r²SCAN gives Ni2AgIn (space group P4/mmm) a mean density of states in a window of roughly ±0.2 eV centred on E_F of 0.297 states/eV per atom. HSEsol predicts that ZrAu2Zn (space group Fm-3m) has a mean density of states in a window of roughly ±0.2 eV centred on E_F of 0.311 states/eV per atom and a Fermi velocity averaged over the Fermi surface of 8.297 10⁵ m/s. PBEsol gives Ru2Ga3 intermetallic (space group I4/mmm, No. 139) ([100] axis strained uniaxially by -0.75%) a mean density of states in a window of roughly ±0.2 eV centred on E_F of 0.415 states/eV per atom, a strain energy E_s of 0.564 meV per atom and an applied uniaxial stress (σ > 0 for tension) of -1.748 GPa. LAK gives MoMn2Al intermetallic (space group Fm-3m, No. 225) ((001) biaxial strain, ε = -3%) (remark: doubtful) a mean density of states in a window of roughly ±0.2 eV centred on E_F of 0.408 states/eV per atom, a Fermi velocity averaged over the Fermi surface of 3.468 10⁵ m/s, a degree of spin polarisation around E_F of -24.58 %, a highest spin magnetic moment among all atomic sites of 3.642 Bohr magnetons, a strain energy E_s of 11.53 meV per atom and a ⟨σ_∥⟩ (tension positive) of -3.865 GPa. BEEF-vdW gives Ga2TeSe (space group R-3m) (+4.5% shear strain between [11-20] and [1-100]) a mean density of states in a window of roughly ±0.2 eV centred on E_F of 0.470 states/eV per atom, a Fermi velocity averaged over the Fermi surface of 8.048 10⁵ m/s, a strain energy E_s of 3.205 meV per atom and a shear stress τ of 0.839 GPa. r2SCAN+SOC predicts that NbRu3 intermetallic (space group P63/mmc, No. 194) (in the VRu3 lattice) has a mean density of states in a window of roughly ±0.2 eV centred on E_F of 1.150 states/eV per atom. HSE06 gives PbSn4GeSi2 (space group Cm, No. 8) a mean density of states in a window of roughly ±0.2 eV centred on E_F of 0.041 states/eV per atom. r2SCAN+D3(BJ)-ATM gives lanthanum platinum boride (LaPt3B) (space group P4mm, No. 99) a mean density of states in a window of roughly ±0.2 eV centred on E_F of 0.124 states/eV per atom. HSE06 predicts that SrRuNi (space group Imma) has a mean density of states in a window of roughly ±0.2 eV centred on E_F of 0.595 states/eV per atom. SOGGA gives GeSb3 (space group R-3m) (remark: doubtful: it relaxed to a cell whose proportions differ from the given one's by over 8%) a mean density of states in a window of roughly ±0.2 eV centred on E_F of 0.384 states/eV per atom. BEEF-vdW predicts that GePbCSn (space group P-4m2) has a mean density of states in a window of roughly ±0.2 eV centred on E_F of 0.276 states/eV per atom. TM predicts that Al2In2N3As (space group Pmm2, No. 25) has a mean density of states in a window of roughly ±0.2 eV centred on E_F of 0.117 states/eV per atom.